Relaxed structures from a DFT study of Cu substituting for Co at the coincidence interface of Si-terminated CoSi2(111) with N-terminated wurtzite AlN(000-1)

They can include metastable forms and reference structures, such as a clean host or a free molecule. Learned potentials proposed many of the starting structures, and made any amorphous part.

A periodic cell (Al52Co35CuN52Si72), relaxed in r2SCAN with the first 53 atoms held:
212
Lattice="11.2757 0 0 -5.6379 9.765 0 -1.1469 0.1713 22.6088" pbc="T T T"
Co 1.336 0.037 0.411
Co 5.09 0.062 0.425
Co 3.143 3.246 0.444
Co -0.554 3.274 0.433
Co -2.417 6.636 0.377
Co 5.113 6.554 0.401
Co 3.284 9.759 0.373
Co 6.971 3.286 0.582
Si -0.534 5.492 1.172
Si 3.195 5.456 1.185
Si 1.358 8.713 1.197
Si 5.07 2.213 1.343
Si 8.859 2.172 1.307
Si 6.989 5.485 1.274
Si 5.119 8.709 1.316
Si -2.42 8.757 1.317
Si 1.305 2.182 1.351
N 0.176 6.709 19.482
N 4.488 2.232 19.63
N 7.559 2.936 19.614
N -0.649 3.712 19.625
N 2.351 4.533 19.625
N 5.415 5.24 19.62
N -2.798 5.924 19.609
N 3.19 7.514 19.621
N -2.012 8.928 19.637
N 0.988 9.7 19.614
N 9.715 0.719 19.677
N 1.488 1.466 19.693
N -5.023 8.213 19.681
Al 6.229 1.706 20.177
Al 4.09 4 20.186
Al 7.144 4.7 20.184
Al -1.04 5.482 20.207
Al 1.856 6.281 20.202
Al -0.272 8.388 20.196
Al 3.259 0.918 20.273
Al -1.973 2.517 20.271
Al 1.117 3.248 20.291
Al 4.889 6.96 20.266
Al -3.301 7.631 20.295
Al 2.716 9.279 20.291
Al 0.179 0.21 20.4
Si 0.177 4.501 22.486
Si -5.459 7.832 22.547
Si 2.111 7.807 22.468
Si -1.71 7.852 22.473
Si -1.66 1.294 22.553
Si 2.057 1.276 22.568
Si 5.848 1.311 22.583
Si 3.943 4.515 22.59
Si -3.594 4.557 22.588
Co 0.189 6.721 22.59
Si 8.866 0.025 2.749
Si -2.424 6.579 2.745
Si 1.348 6.565 2.72
Si 1.338 0.032 2.793
Si 5.087 0.044 2.78
Si -0.534 3.268 2.774
Si 3.2 3.264 2.802
Si 6.969 3.274 2.846
Si 5.097 6.568 2.754
Co -0.513 5.482 3.428
Co 3.2 5.479 3.448
Co 6.967 5.489 3.517
Co 1.339 8.715 3.489
Co 1.324 2.171 3.632
Co 5.079 2.179 3.625
Co 8.872 2.164 3.571
Co -2.421 8.728 3.592
Co 5.086 8.735 3.598
Si -2.403 4.386 4.172
Si 1.339 4.375 4.284
Si 5.076 4.392 4.272
Si -0.536 7.637 4.308
Si 3.205 7.631 4.335
Si -4.31 7.656 4.342
Si -0.546 1.11 4.437
Si 6.986 1.098 4.375
Si 3.199 1.104 4.46
Si -0.505 5.483 5.72
Si 3.187 5.471 5.742
Si 8.877 2.163 5.832
Si 6.953 5.519 5.766
Si 1.347 8.713 5.813
Si 1.33 2.132 5.926
Si 5.089 2.162 5.882
Si -2.434 8.723 5.883
Si 5.065 8.787 5.902
Co -2.421 4.416 6.411
Co 1.358 4.395 6.584
Co 5.074 4.42 6.59
Co -0.503 7.6 6.638
Co 3.166 7.608 6.667
Co -4.344 7.693 6.692
Co 7.049 1.109 6.793
Co -0.586 1.126 6.946
Co 3.195 1.068 6.867
Si 7.002 3.344 7.078
Si -0.556 3.382 7.119
Si 5.055 6.567 7.124
Si 3.197 3.278 7.244
Si -2.44 6.529 7.152
Si -0.511 9.768 7.279
Si 1.314 6.47 7.458
Si 3.197 9.657 7.564
Si -4.317 9.79 7.698
Si -2.421 4.134 8.693
Si 5.178 3.751 8.767
Si 1.388 4.216 8.854
Si -0.681 7.292 8.898
Si 3.121 7.351 8.913
Si -4.477 7.521 8.935
Si 6.916 0.555 9.015
Si -0.752 0.779 9.211
Co 7.117 2.779 9.236
Co -0.547 3.071 9.297
Co 3.39 2.551 9.392
Cu 5.057 5.938 9.39
Co -2.61 6.25 9.372
Co -0.94 9.537 9.459
Co 1.492 6.207 10.072
Si 7.069 4.838 10.222
Co 2.925 9.217 10.158
Co -4.721 9.556 10.22
Si 5.436 1.795 10.335
Si 8.928 2.119 10.335
Si -0.752 5.207 10.274
Si 1.217 2.331 10.391
Si 3.457 4.511 10.369
Si 4.907 8.014 10.481
Si -2.825 8.152 10.473
Si 0.67 8.405 10.505
Si 3.009 0.746 10.589
N 6.037 1.766 12.122
N 9.168 2.384 12.124
N 1.085 3.036 12.138
N 3.957 4.134 12.127
N 7.06 4.783 12.064
N -1.037 5.361 12.1
N 4.963 7.158 12.118
N 1.902 6.2 12.206
N -3.097 7.765 12.245
N -0.067 8.461 12.208
N 2.771 9.262 12.242
N 0.236 0.182 12.286
N 3.217 0.935 12.377
Al -0.689 3.576 12.649
Al -2.79 5.947 12.637
Al 9.757 0.645 12.742
Al 7.435 2.983 12.65
Al 5.322 5.35 12.657
Al 3.153 7.505 12.726
Al 4.388 2.334 12.804
Al 2.229 4.474 12.78
Al 0.227 6.672 12.752
Al -4.906 8.267 12.798
Al 1.092 9.822 12.793
Al 1.474 1.369 12.92
Al -1.812 8.992 12.857
N 7.521 2.975 14.573
N -0.686 3.668 14.572
N 5.366 5.253 14.577
N -2.843 5.946 14.565
N 0.164 6.71 14.65
N 3.217 7.479 14.644
N 9.741 0.708 14.658
N 4.486 2.271 14.683
N 2.308 4.449 14.663
N -4.978 8.204 14.685
N -1.938 8.977 14.715
N 1.045 9.775 14.675
N 1.486 1.446 14.77
Al -2.005 2.451 15.206
Al 7.108 4.73 15.185
Al -1.125 5.424 15.185
Al 1.917 6.224 15.214
Al 4.953 6.992 15.239
Al -3.251 7.695 15.246
Al 2.791 9.24 15.234
Al 0.179 0.189 15.291
Al 3.228 0.966 15.298
Al 6.23 1.752 15.25
Al 1.027 3.198 15.28
Al 4.062 4.016 15.252
Al -0.219 8.474 15.258
N 6.238 1.726 17.144
N -1.99 2.461 17.118
N 4.081 3.994 17.146
N 7.118 4.716 17.099
N -1.122 5.435 17.076
N 1.927 6.231 17.1
N 4.951 6.984 17.14
N -3.283 7.699 17.143
N -0.252 8.474 17.128
N 2.778 9.242 17.136
N 0.178 0.2 17.186
N 3.217 0.956 17.184
N 1.05 3.214 17.166
Al 0.178 6.706 17.631
Al 4.501 2.229 17.736
Al 7.558 2.962 17.714
Al -0.684 3.706 17.729
Al 2.338 4.495 17.728
Al 5.395 5.24 17.723
Al -2.833 5.949 17.71
Al 3.209 7.493 17.72
Al -1.99 8.953 17.738
Al 1.038 9.721 17.72
Al 9.721 0.711 17.766
Al 1.475 1.456 17.782
Al -5.016 8.218 17.772

A periodic cell (Al52Co35CuN52Si72), relaxed in r2SCAN with the first 53 atoms held:
212
Lattice="11.2757 0 0 -5.6379 9.765 0 -1.1469 0.1713 22.6088" pbc="T T T"
Co 1.336 0.037 0.411
Co 5.09 0.062 0.425
Co 3.143 3.246 0.444
Co -0.554 3.274 0.433
Co -2.417 6.636 0.377
Co 5.113 6.554 0.401
Co 3.284 9.759 0.373
Co 6.971 3.286 0.582
Si -0.534 5.492 1.172
Si 3.195 5.456 1.185
Si 1.358 8.713 1.197
Si 5.07 2.213 1.343
Si 8.859 2.172 1.307
Si 6.989 5.485 1.274
Si 5.119 8.709 1.316
Si -2.42 8.757 1.317
Si 1.305 2.182 1.351
N 0.176 6.709 19.482
N 4.488 2.232 19.63
N 7.559 2.936 19.614
N -0.649 3.712 19.625
N 2.351 4.533 19.625
N 5.415 5.24 19.62
N -2.798 5.924 19.609
N 3.19 7.514 19.621
N -2.012 8.928 19.637
N 0.988 9.7 19.614
N 9.715 0.719 19.677
N 1.488 1.466 19.693
N -5.023 8.213 19.681
Al 6.229 1.706 20.177
Al 4.09 4 20.186
Al 7.144 4.7 20.184
Al -1.04 5.482 20.207
Al 1.856 6.281 20.202
Al -0.272 8.388 20.196
Al 3.259 0.918 20.273
Al -1.973 2.517 20.271
Al 1.117 3.248 20.291
Al 4.889 6.96 20.266
Al -3.301 7.631 20.295
Al 2.716 9.279 20.291
Al 0.179 0.21 20.4
Si 0.177 4.501 22.486
Si -5.459 7.832 22.547
Si 2.111 7.807 22.468
Si -1.71 7.852 22.473
Si -1.66 1.294 22.553
Si 2.057 1.276 22.568
Si 5.848 1.311 22.583
Si 3.943 4.515 22.59
Si -3.594 4.557 22.588
Co 0.189 6.721 22.59
Si 8.865 0.03 2.746
Si -2.423 6.58 2.748
Si 1.347 6.564 2.719
Si 1.338 0.039 2.791
Si 5.087 0.053 2.775
Si -0.535 3.269 2.775
Si 3.2 3.265 2.802
Si 6.968 3.277 2.847
Si 5.095 6.568 2.755
Co -0.512 5.48 3.431
Co 3.199 5.474 3.447
Co 6.965 5.489 3.518
Co 1.335 8.722 3.472
Co 1.323 2.175 3.641
Co 5.077 2.185 3.636
Co 8.871 2.169 3.573
Co -2.419 8.74 3.586
Co 5.087 8.741 3.588
Si -2.406 4.39 4.18
Si 1.338 4.377 4.297
Si 5.076 4.398 4.29
Si -0.535 7.641 4.293
Si 3.201 7.636 4.31
Si -4.308 7.659 4.321
Si -0.549 1.113 4.435
Si 6.987 1.1 4.37
Si 3.198 1.113 4.463
Si -0.506 5.491 5.723
Si 3.192 5.485 5.734
Si 8.873 2.17 5.834
Si 6.947 5.531 5.767
Si 1.343 8.722 5.789
Si 1.321 2.133 5.939
Si 5.101 2.167 5.894
Si -2.418 8.746 5.876
Si 5.06 8.794 5.892
Co -2.426 4.431 6.424
Co 1.359 4.405 6.619
Co 5.074 4.427 6.63
Co -0.499 7.615 6.608
Co 3.159 7.617 6.608
Co -4.328 7.722 6.642
Co 7.053 1.104 6.796
Co 3.192 1.089 6.905
Co -0.594 1.132 6.954
Si 7.008 3.343 7.083
Si -0.57 3.389 7.115
Si -2.444 6.558 7.136
Si 5.059 6.605 7.135
Si 3.197 3.307 7.192
Si -0.515 9.762 7.296
Si 1.315 6.51 7.437
Si 3.201 9.625 7.561
Si -4.339 9.764 7.718
Si -2.426 4.135 8.716
Si 5.237 3.79 8.811
Si 1.333 4.287 8.896
Si -0.683 7.337 8.868
Si 3.207 7.259 8.861
Si -4.488 7.441 8.901
Si 6.947 0.521 9.005
Si -0.777 0.735 9.212
Co 7.137 2.754 9.235
Co -0.543 3.062 9.291
Co 5.091 5.934 9.25
Cu 3.396 2.478 9.356
Co -2.571 6.254 9.352
Co -0.948 9.571 9.49
Co 1.481 6.272 10.086
Co 2.935 9.122 10.141
Si 7.019 4.917 10.188
Co -4.767 9.506 10.243
Si 8.945 2.13 10.338
Si 3.513 4.708 10.3
Si -0.742 5.234 10.273
Si 5.543 1.763 10.378
Si 1.15 2.297 10.419
Si 4.935 7.796 10.488
Si -2.871 8.11 10.483
Si 0.654 8.412 10.515
Si 2.95 0.684 10.609
N 7.064 4.782 12.048
N 6.051 1.761 12.145
N 9.174 2.375 12.124
N 1.083 3.023 12.136
N 3.954 4.116 12.064
N -1.033 5.356 12.1
N 1.909 6.197 12.207
N 4.962 7.138 12.192
N -0.072 8.461 12.219
N 2.771 9.251 12.237
N 0.237 0.18 12.297
N -3.104 7.754 12.26
N 3.211 0.935 12.374
Al 7.447 2.992 12.649
Al 5.325 5.328 12.648
Al -2.792 5.937 12.64
Al 9.758 0.63 12.741
Al -0.69 3.574 12.653
Al 3.157 7.504 12.741
Al 4.385 2.333 12.8
Al 2.241 4.462 12.75
Al 0.231 6.667 12.752
Al -4.916 8.264 12.812
Al 1.102 9.808 12.809
Al 1.47 1.363 12.937
Al -1.816 8.984 12.858
N 7.524 2.973 14.572
N -0.685 3.663 14.573
N 2.312 4.442 14.644
N 5.363 5.236 14.575
N -2.843 5.939 14.568
N 0.164 6.704 14.65
N 9.74 0.702 14.66
N 4.485 2.266 14.676
N 3.212 7.475 14.657
N -4.977 8.203 14.699
N -1.938 8.975 14.716
N 1.047 9.771 14.684
N 1.487 1.444 14.78
Al 6.232 1.75 15.249
Al -2.004 2.446 15.207
Al 7.106 4.725 15.186
Al -1.125 5.42 15.186
Al 1.917 6.215 15.211
Al 4.953 6.983 15.234
Al -3.251 7.691 15.249
Al 2.793 9.235 15.243
Al 0.178 0.184 15.298
Al 3.229 0.962 15.302
Al 1.031 3.198 15.278
Al 4.061 4.01 15.251
Al -0.219 8.469 15.26
N 6.238 1.725 17.143
N -1.989 2.459 17.119
N 4.08 3.99 17.145
N 7.118 4.714 17.101
N -1.122 5.432 17.077
N 1.927 6.225 17.098
N 4.951 6.979 17.139
N -3.281 7.696 17.145
N -0.252 8.471 17.129
N 2.779 9.24 17.142
N 0.178 0.199 17.191
N 3.219 0.953 17.186
N 1.051 3.213 17.165
Al 0.179 6.703 17.631
Al 4.501 2.227 17.738
Al 7.559 2.96 17.715
Al -0.683 3.704 17.729
Al 2.338 4.492 17.73
Al 5.395 5.238 17.723
Al -2.833 5.947 17.711
Al 3.209 7.488 17.718
Al -1.99 8.95 17.739
Al 1.037 9.719 17.72
Al 9.721 0.709 17.768
Al 1.476 1.455 17.782
Al -5.016 8.215 17.771

A periodic cell (Al52Co35CuN52Si72), relaxed in r2SCAN with the first 53 atoms held:
212
Lattice="11.2757 0 0 -5.6379 9.765 0 -1.1469 0.1713 22.6088" pbc="T T T"
Co 1.336 0.037 0.411
Co 5.09 0.062 0.425
Co 3.143 3.246 0.444
Co -0.554 3.274 0.433
Co -2.417 6.636 0.377
Co 5.113 6.554 0.401
Co 3.284 9.759 0.373
Co 6.971 3.286 0.582
Si -0.534 5.492 1.172
Si 3.195 5.456 1.185
Si 1.358 8.713 1.197
Si 5.07 2.213 1.343
Si 8.859 2.172 1.307
Si 6.989 5.485 1.274
Si 5.119 8.709 1.316
Si -2.42 8.757 1.317
Si 1.305 2.182 1.351
N 0.176 6.709 19.482
N 4.488 2.232 19.63
N 7.559 2.936 19.614
N -0.649 3.712 19.625
N 2.351 4.533 19.625
N 5.415 5.24 19.62
N -2.798 5.924 19.609
N 3.19 7.514 19.621
N -2.012 8.928 19.637
N 0.988 9.7 19.614
N 9.715 0.719 19.677
N 1.488 1.466 19.693
N -5.023 8.213 19.681
Al 6.229 1.706 20.177
Al 4.09 4 20.186
Al 7.144 4.7 20.184
Al -1.04 5.482 20.207
Al 1.856 6.281 20.202
Al -0.272 8.388 20.196
Al 3.259 0.918 20.273
Al -1.973 2.517 20.271
Al 1.117 3.248 20.291
Al 4.889 6.96 20.266
Al -3.301 7.631 20.295
Al 2.716 9.279 20.291
Al 0.179 0.21 20.4
Si 0.177 4.501 22.486
Si -5.459 7.832 22.547
Si 2.111 7.807 22.468
Si -1.71 7.852 22.473
Si -1.66 1.294 22.553
Si 2.057 1.276 22.568
Si 5.848 1.311 22.583
Si 3.943 4.515 22.59
Si -3.594 4.557 22.588
Co 0.189 6.721 22.59
Si 8.865 0.022 2.75
Si -2.424 6.571 2.745
Si 1.348 6.553 2.719
Si 1.338 0.03 2.792
Si 5.088 0.044 2.777
Si -0.536 3.262 2.775
Si 3.2 3.259 2.803
Si 6.967 3.271 2.848
Si 5.097 6.561 2.755
Co -0.516 5.472 3.43
Co 3.203 5.468 3.451
Co 6.967 5.482 3.52
Co 1.337 8.706 3.471
Co 1.323 2.166 3.633
Co 5.076 2.178 3.632
Co 8.871 2.163 3.575
Co -2.418 8.725 3.582
Co 5.086 8.731 3.594
Si -2.405 4.38 4.187
Si 1.339 4.368 4.288
Si 5.077 4.387 4.293
Si -4.308 7.65 4.325
Si -0.534 7.628 4.294
Si 3.204 7.625 4.324
Si -0.546 1.104 4.438
Si 6.984 1.086 4.362
Si 3.194 1.099 4.456
Si -0.515 5.464 5.721
Si 3.197 5.459 5.747
Si 8.869 2.14 5.84
Si 6.947 5.519 5.768
Si 1.343 8.694 5.787
Si 1.329 2.121 5.931
Si 5.079 2.148 5.891
Si -2.413 8.714 5.866
Si 5.061 8.774 5.9
Co -2.439 4.394 6.439
Co 1.356 4.386 6.588
Co 5.084 4.409 6.634
Co -0.494 7.579 6.614
Co 3.159 7.602 6.633
Co -4.32 7.7 6.654
Co 7.038 1.07 6.767
Co -0.592 1.118 6.942
Co 3.186 1.05 6.869
Si 6.996 3.307 7.058
Si -0.555 3.373 7.117
Si -2.435 6.531 7.141
Si 5.061 6.588 7.148
Si 3.19 3.264 7.255
Si -0.521 9.743 7.267
Si 1.328 6.465 7.463
Si 3.189 9.626 7.578
Si -4.331 9.762 7.708
Si -2.394 4.176 8.722
Si 5.162 3.798 8.812
Si 1.423 4.213 8.877
Si -0.642 7.284 8.877
Si 3.192 7.276 8.9
Si -4.495 7.462 8.916
Si 6.876 0.497 9.004
Si -0.739 0.743 9.185
Cu 7.155 2.761 9.317
Co -0.546 3.071 9.297
Co 5.077 5.955 9.277
Co 3.357 2.617 9.415
Co -2.571 6.267 9.362
Co -0.968 9.512 9.451
Co 1.453 6.248 10.07
Co 2.951 9.207 10.138
Si 6.988 5.06 10.196
Co -4.751 9.526 10.246
Si 5.352 1.75 10.315
Si 3.5 4.661 10.346
Si -0.718 5.224 10.282
Si 9.024 2.084 10.378
Si 1.202 2.34 10.409
Si 4.933 7.834 10.495
Si -2.853 8.149 10.473
Si 0.656 8.399 10.516
Si 2.984 0.756 10.576
N 7.062 4.806 12.034
N 6.04 1.789 12.082
N 9.178 2.389 12.145
N 1.083 3.047 12.147
N 3.958 4.16 12.118
N -1.034 5.368 12.104
N 1.905 6.213 12.205
N 4.96 7.167 12.195
N -0.069 8.477 12.213
N 2.774 9.27 12.236
N 0.241 0.198 12.295
N -3.1 7.775 12.251
N 3.217 0.946 12.37
Al 7.435 3.007 12.637
Al -2.786 5.958 12.637
Al -0.682 3.589 12.666
Al 5.322 5.357 12.665
Al 3.152 7.52 12.742
Al 9.765 0.637 12.757
Al 4.386 2.358 12.783
Al 2.236 4.483 12.771
Al 0.23 6.683 12.753
Al -4.91 8.284 12.813
Al 1.097 9.84 12.784
Al 1.478 1.381 12.929
Al -1.816 9.005 12.854
N 7.52 2.986 14.562
N -0.686 3.676 14.581
N 5.37 5.257 14.586
N -2.842 5.953 14.565
N 9.742 0.713 14.667
N 4.488 2.28 14.668
N 2.308 4.458 14.66
N 0.164 6.718 14.65
N 3.21 7.489 14.657
N -4.974 8.217 14.7
N -1.937 8.986 14.714
N 1.046 9.789 14.668
N 1.489 1.457 14.776
Al 6.229 1.764 15.244
Al -2.007 2.458 15.206
Al 4.064 4.022 15.248
Al 7.109 4.739 15.188
Al -1.125 5.434 15.187
Al 1.916 6.229 15.217
Al 4.954 7 15.238
Al -3.249 7.704 15.249
Al 2.788 9.249 15.24
Al 0.183 0.198 15.299
Al 3.232 0.975 15.296
Al 1.031 3.208 15.282
Al -0.217 8.485 15.255
N 6.238 1.732 17.14
N -1.991 2.466 17.118
N 4.081 3.997 17.145
N 7.12 4.72 17.101
N -1.122 5.44 17.078
N 1.927 6.234 17.103
N 4.951 6.988 17.142
N -3.28 7.703 17.145
N -0.25 8.48 17.126
N 2.777 9.248 17.14
N 0.179 0.206 17.192
N 3.22 0.961 17.183
N 1.051 3.219 17.168
Al 0.179 6.711 17.631
Al 4.502 2.234 17.736
Al 7.558 2.966 17.715
Al -0.684 3.71 17.728
Al 2.339 4.498 17.729
Al 5.395 5.244 17.721
Al -2.832 5.953 17.711
Al 3.209 7.496 17.719
Al -1.988 8.958 17.737
Al 1.037 9.726 17.72
Al 9.721 0.716 17.767
Al 1.478 1.461 17.782
Al -5.015 8.222 17.771

A slab (Al52Co35CuN52Si72, net moment 6.9 μB), relaxed in r2SCAN with the first 53 atoms held:
212
Lattice="11.2757 0 0 -5.6379 9.765 0 0 0 33.66" pbc="T T F"
N 0.176 6.709 13.651
N 9.715 0.719 13.846
N 4.488 2.232 13.799
N 7.559 2.936 13.782
N -0.649 3.712 13.794
N 2.351 4.533 13.793
N 5.415 5.24 13.789
N -2.798 5.924 13.778
N 3.19 7.514 13.79
N 6.253 8.213 13.85
N -2.012 8.928 13.806
N 0.988 9.7 13.783
N 1.488 1.466 13.862
Al 6.229 1.706 14.346
Al 3.259 0.918 14.441
Al 9.303 2.517 14.44
Al 4.09 4 14.354
Al 7.144 4.7 14.353
Al -1.04 5.482 14.376
Al 1.856 6.281 14.371
Al 4.889 6.96 14.434
Al -0.272 8.388 14.364
Al 1.117 3.248 14.46
Al -3.301 7.631 14.463
Al 2.716 9.279 14.459
Al 0.179 0.21 14.569
Si 2.111 7.807 16.637
Si -1.71 7.852 16.642
Si 2.057 1.276 16.737
Si 9.616 1.294 16.721
Si 0.177 4.501 16.654
Si 5.817 7.832 16.716
Si 5.848 1.311 16.752
Si 3.943 4.515 16.758
Si 7.682 4.557 16.756
Co 0.189 6.721 16.759
Co 0.189 0.208 17.189
Co 3.943 0.233 17.203
Co 7.775 0.165 17.151
Co -1.701 3.445 17.211
Co 1.996 3.418 17.222
Co 3.966 6.725 17.178
Co -3.564 6.808 17.154
Co 5.824 3.458 17.36
Si -1.681 5.663 17.95
Si 2.048 5.628 17.963
Si 0.211 8.884 17.974
Si 7.712 2.344 18.084
Si 0.158 2.354 18.128
Si 3.924 2.384 18.12
Si 5.842 5.656 18.052
Si -3.567 8.929 18.094
Si 3.972 8.88 18.094
Cu 5.866 3.448 5.298
N 6.234 1.813 6.448
N 4.158 3.942 6.427
N 7.048 4.636 6.447
N -1.129 5.459 6.539
N 4.938 6.969 6.545
N -0.255 8.489 6.536
N 0.18 0.201 6.621
N 3.218 0.95 6.573
N 9.3 2.468 6.576
N 1.072 3.209 6.604
N 1.917 6.214 6.598
N -3.3 7.688 6.596
N 2.766 9.25 6.599
Al 6.619 0.029 6.847
Al -2.881 5.868 6.845
Al -0.714 3.722 6.923
Al 2.452 4.439 6.888
Al 0.125 6.739 6.9
Al -1.968 8.991 6.923
Al 9.715 0.769 6.976
Al 1.533 1.433 6.978
Al 4.479 2.189 7.005
Al 7.61 2.944 7.031
Al 5.361 5.263 6.996
Al 3.263 7.475 6.952
Al 6.202 8.171 6.963
N 2.367 4.46 8.847
N -2.888 5.957 8.835
N 1.054 9.763 8.839
N 9.733 0.688 8.912
N 1.464 1.463 8.914
N 4.511 2.209 8.941
N -0.655 3.706 8.89
N 5.379 5.221 8.936
N 0.194 6.717 8.867
N 3.194 7.491 8.891
N 6.261 8.238 8.906
N -2.009 8.95 8.89
N 7.562 2.964 8.953
Al -1.129 5.463 9.328
Al -0.249 8.484 9.33
Al 3.208 0.942 9.404
Al 6.25 1.722 9.43
Al 9.312 2.46 9.401
Al 1.062 3.22 9.422
Al 4.091 3.964 9.43
Al 7.111 4.715 9.425
Al 1.917 6.215 9.384
Al 4.943 6.984 9.395
Al -3.293 7.702 9.414
Al 2.764 9.239 9.418
Al 0.183 0.207 9.459
N 9.31 2.457 11.346
N -1.124 5.453 11.272
N 1.928 6.223 11.299
N 4.943 6.992 11.344
N -3.3 7.7 11.346
N -0.264 8.48 11.279
N 2.769 9.244 11.344
N 0.182 0.209 11.383
N 3.202 0.945 11.355
N 6.242 1.708 11.36
N 1.073 3.215 11.352
N 4.08 3.976 11.36
N 7.126 4.715 11.354
Al 0.174 6.718 11.759
Al 9.722 0.712 11.908
Al 1.483 1.46 11.916
Al 4.498 2.211 11.864
Al 7.566 2.952 11.852
Al -0.669 3.719 11.851
Al 2.349 4.491 11.875
Al 5.392 5.237 11.858
Al -2.832 5.953 11.858
Al 3.205 7.491 11.857
Al 6.252 8.22 11.909
Al -1.996 8.951 11.856
Al 1.023 9.712 11.861
Si 7.716 0.202 19.544
Si -3.571 6.733 19.538
Si 0.188 6.724 19.493
Si 3.954 6.723 19.546
Si 0.183 0.206 19.579
Si 3.947 0.215 19.567
Si -1.702 3.455 19.565
Si 2.053 3.459 19.584
Si 5.829 3.462 19.633
Co -1.67 5.649 20.224
Co 2.047 5.659 20.245
Co 0.194 8.868 20.24
Co 7.714 2.359 20.343
Co 5.832 5.651 20.32
Co -3.568 8.892 20.335
Co 3.944 8.886 20.338
Co 0.174 2.371 20.369
Co 3.94 2.372 20.371
Si 2.063 1.291 21.11
Si 5.83 1.271 21.106
Si 9.581 1.284 21.14
Si 0.186 4.559 21.083
Si 3.933 4.569 21.069
Si 7.725 4.557 21.067
Si -1.683 7.801 21.084
Si 2.066 7.804 21.107
Si 5.828 7.806 21.098
Si 7.711 2.377 22.629
Si -1.684 5.641 22.566
Si 5.836 5.638 22.624
Si 2.063 5.651 22.589
Si -3.56 8.883 22.639
Si 0.191 8.877 22.566
Si 3.952 8.881 22.63
Si 0.171 2.367 22.672
Si 3.966 2.363 22.667
Co 2.069 1.285 23.402
Co 5.853 1.261 23.42
Co 0.184 4.559 23.369
Co 3.946 4.558 23.36
Co 7.723 4.552 23.364
Co -1.675 7.799 23.375
Co 2.061 7.82 23.415
Co 5.832 7.804 23.394
Co 9.56 1.272 23.456
Si 2.066 3.473 24.136
Si 5.829 3.471 24.137
Si -3.555 6.717 24.14
Si 0.201 0.203 24.17
Si 3.943 0.197 24.163
Si 7.704 0.193 24.176
Si -1.679 3.477 24.156
Si 0.187 6.707 24.166
Si 3.949 6.711 24.15
Si 2.074 1.272 25.699
Si 5.862 1.269 25.704
Si 9.558 1.27 25.731
Si 0.18 4.56 25.673
Si 3.964 4.558 25.665
Si 7.717 4.568 25.662
Si -1.696 7.789 25.668
Si 2.07 7.829 25.698
Si 5.851 7.792 25.684
Co 5.83 3.429 26.434
Co 2.076 3.463 26.417
Co -3.561 6.715 26.422
Co 3.921 6.73 26.449
Co 0.167 0.225 26.467
Co 3.985 0.228 26.464
Co -1.68 3.429 26.456
Co 0.232 6.732 26.471
Si 0.239 2.407 27.083
Si 3.916 2.407 27.074
Si 7.707 2.513 27.097
Si -1.673 5.628 27.101
Si 2.078 5.578 27.093
Si 5.824 5.623 27.081
Si 0.062 8.809 27.137
Si 4.067 8.815 27.113
Si -3.557 8.89 27.098
